(001)-oriented SrNbO₃/P4mm-PbTiO₃/SrNbO₃ heterostructure with SrO-terminated electrodes under short-circuit boundary conditions, 17 cation planes thick, ending in TiO2, cubic perovskite SrNbO3 strained to fit the film, abrupt single-domain model, planes counted from the interface that the polarization points away from; r2SCAN+rVV10 (remark: not checked against measurements); out-of-plane polar cation-anion offset in cation plane 13 0.19 Å; out-of-plane polar cation-anion offset in cation plane 14 0.20 Å; out-of-plane polar cation-anion offset in cation plane 15 0.09 Å; out-of-plane polar cation-anion offset in cation plane 16 0.04 Å; out-of-plane polar cation-anion offset in cation plane 17 -0.04 Å